DFT results

NaSr$_{2}$MgRe$_{2}$O$_{9}$ (P4/mmm, No. 123) by r²SCAN → K$_{0}$ 150 GPa
LiFeP (P4/nmm, No. 129) by GGA-PBEsol → K$_{0}$ 83 GPa
MgBe$_{2}$Si$_{2}$ (P$\bar{3}$m1, No. 164) by r2SCAN+rVV10 → K$_{0}$ 75 GPa
KScMo3O8 (P63mc) by r2SCAN+U → K$_{0}$ 59 GPa
Ca$_{2}$Hg$_{11}$Pb$_{5}$ (P3m1, No. 156) by r²SCAN → K$_{0}$ 41 GPa
In$_{3}$O$_{4}$ (Fd$\bar{3}$m, No. 227) by r²SCAN → K$_{0}$ 142 GPa
Ni$_{2}$InP (Pmmn, No. 59) by GGA-PBEsol → K$_{0}$ 135 GPa
BaCa$_{4}$Se$_{5}$ (R$\bar{3}$m, No. 166) by r2SCAN+rVV10 → K$_{0}$ 50 GPa
AgBi$_{8}$Cu$_{7}$O$_{8}$Se$_{2}$S$_{6}$ (Pmm2, No. 25) by r2SCAN+rVV10 → K$_{0}$ 94 GPa
Pt$_{8}$AsS$_{15}$ (P2/m, No. 10) by r²SCAN → K$_{0}$ 47 GPa
Mn$_{2}$Ni$_{8}$Ga$_{3}$Al$_{2}$Si (P4mm, No. 99) by r²SCAN → K$_{0}$ 176 GPa
NaYMg2Cd4Te8 (P-3m1) by r2SCAN+rVV10 → K$_{0}$ 38 GPa
SrCaO2 (R-3m) by r²SCAN → K$_{0}$ 104 GPa
SnGeO$_{4}$ (I4$_{1}$/a, No. 88) by r²SCAN → K$_{0}$ 196 GPa
Be$_{2}$AlNbO$_{6}$ (R$\bar{3}$, No. 148) by r²SCAN → K$_{0}$ 231 GPa
LaRhAs (I4$_{1}$md, No. 109) by r²SCAN → K$_{0}$ 113 GPa
Mg$_{2}$SnGeN$_{4}$ (I$\bar{4}$, No. 82) by r²SCAN → K$_{0}$ 147 GPa
Gd2W3O12 (P213) by r²SCAN → K$_{0}$ 31 GPa
Cd$_{2}$Sn$_{2}$GeTe$_{3}$Se$_{2}$ (R3m, No. 160) by r²SCAN → K$_{0}$ 39 GPa
Li$_{3}$Mn$_{4}$CoNi$_{4}$Ge$_{4}$ (P$\bar{4}$3m, No. 215) by r²SCAN → K$_{0}$ 130 GPa
NaSrP (P$\bar{6}$2m, No. 189) by r2SCAN+rVV10 → K$_{0}$ 42 GPa
CaPr2YZn2 (P4/mmm) by r²SCAN → K$_{0}$ 37 GPa
BaSnGePN$_{5}$ (P2$_{1}$2$_{1}$2$_{1}$, No. 19) by r2SCAN+rVV10 → K$_{0}$ 117 GPa
PZT 50/50 (P4mm, No. 99) by r²SCAN → K$_{0}$ 108 GPa; vs expt.: PbZr0.5Ti0.5O3 (alloy): bulk modulus = 76 GPa (ceramic, sample possibly porous)